First-principles data

When ordered K$_{0.25}$Li$_{1.75}$O (P$\bar{4}$3m) is calculated with RPA@r²SCAN (remark: doubtful: the cell and its end members may not have kept one structure), the energy relative to the composition-weighted average of Li$_{2}$O and K$_{2}$O in their Fm$\bar{3}$m forms is 234.7 meV per atom.
We ran PBEsol+D3(BJ) on ordered K$_{1.25}$Li$_{0.75}$O (P$\bar{4}$3m) (remark: doubtful: it includes the strain energy of another functional's geometry) and found that its energy relative to the composition-weighted average of Li$_{2}$O and K$_{2}$O in their Fm$\bar{3}$m forms is 328.1 meV per atom.